Al₄Sb₃As [Amm2, #38], (001) in-plane biaxial strain of -0.8% by PET-OMAD-S (machine-learned potential) -> cell volume per atom 27.3 A^3/atom
Y₂Sc₃Al₂N₇ (yttrium scandium aluminum nitride) [Imm2, #44] by PBE -> cell volume per atom 11.7 A^3/atom
SnSi6Ge7 [C2], -0.5% biaxial strain in the (100) plane by PET-OMAD-S (machine-learned potential) -> cell volume per atom 22.0 A^3/atom
LiCo₂GaO₄ (lithium cobalt gallium oxide) [C2/m, #12], under an applied pressure of 16 GPa by PET-OMAD-S (machine-learned potential) -> cell volume per atom 8.0 A^3/atom